reconstructed, initially unterminated m-HfO2(001) with 2 Cl substituting for each O (2.8 per nm²), recoil ejection of Cl from the surface, Cl sitting 2.26 Å below the top atom, 3-fold coordinated to substrate Hf, kicked straight out along the normal, lateral cell area 1.06 nm², 0 K by r²SCAN molecular dynamics (remark: not checked against measurements) → est. post-escape outward K.E. of Cl (recoil energy 7.568 eV) 0.34 eV, est. post-escape outward K.E. of Cl (recoil energy 8.378 eV) 1.30 eV